InGa4As3NSb (Cm) by HSE06 (remark: doubtful: it includes the strain energy of another functional's geometry) → energy of mixing from InGa4As4Sb and InGa4N4Sb in the Cm structure 44.18 meV/atom